Simulation summary

ωB97M-V//ωB97X-D3(BJ) gives the gas-phase dissociation WHF3⁺ → WHF2 + F⁺ (remark: not checked against measurements; a ground state's spin is unsure) a ΔE of dissociation at 0 K of 14.37 eV.
ωB97M-V//ωB97X-D3(BJ) gives the gas-phase dissociation TiCp(NH2)⁻ → Ti(NH2) + Cp⁻ (remark: not checked against measurements; a ground state's spin is unsure; spin-contaminated; more diffuse functions might bind the anion more; the ion is at best metastable) a ΔE of dissociation at 0 K of 2.61 eV.
ωB97M-V//ωB97X-D3(BJ) gives bond cleavage in isolated SnCl3(OCH2CF3)⁻ giving SnCl3⁻ + OCH2CF3 (remark: not checked against measurements) a ΔE of dissociation at 0 K of 1.57 eV.
ωB97M-V//ωB97X-D3(BJ) gives the gas-phase dissociation GeFCl3⁺ → GeFCl2⁺ + Cl (remark: not checked against measurements) a ΔE of dissociation at 0 K of 1.06 eV.
ωB97M-V//ωB97X-D3(BJ) predicts that the gas-phase dissociation TaCl4(NHMe)⁻ → TaCl3(NHMe)⁻ + Cl (remark: not checked against measurements; a ground state's spin is unsure; spin-contaminated) has a ΔE of dissociation at 0 K of 4.71 eV.
ωB97M-V//ωB97X-D3(BJ) gives the gas-phase dissociation NbO(OMe)⁻ → NbO⁻ + OCH3 (remark: not checked against measurements; a ground state's spin is unsure) a ΔE of dissociation at 0 K of 4.06 eV.
ωB97M-V//ωB97X-D3(BJ) predicts that the gas-phase dissociation BCl3(NHMe2)⁺ (in loosely held pieces) → BCl3 + HNMe2⁺ (remark: not checked against measurements) has a ΔE of dissociation at 0 K of 0.35 eV.
ωB97M-V//ωB97X-D3(BJ) gives the gas-phase fragmentation of OsO⁺ to O⁺ and neutral Os (remark: not checked against measurements; a ground state's spin is unsure) a ΔE of dissociation at 0 K of 9.57 eV.
ωB97M-V//ωB97X-D3(BJ) predicts that the gas-phase dissociation MoOCl(NH2)⁺ → MoO(NH2) + Cl⁺ (remark: not checked against measurements) has a ΔE of dissociation at 0 K of 9.28 eV.
ωB97M-V//ωB97X-D3(BJ) gives anion dissociation (PO2H⁻ → P(O)H⁻ + O, gas phase) (remark: not checked against measurements) a ΔE of dissociation at 0 K of 5.91 eV.
ωB97M-V//ωB97X-D3(BJ) predicts that gas-phase Au⁻ formation from Au(N2)⁻ by N2 elimination (remark: not checked against measurements; unsure, as CCSD(T) disagrees) has a ΔE of dissociation at 0 K of 0.05 eV.
ωB97M-V//ωB97X-D3(BJ) predicts that the gas-phase dissociation PhCOOH⁻ → Ph + HOCO⁻ (parent molecule: benzoic acid) (remark: not checked against measurements) has a ΔE of dissociation at 0 K of 3.29 eV.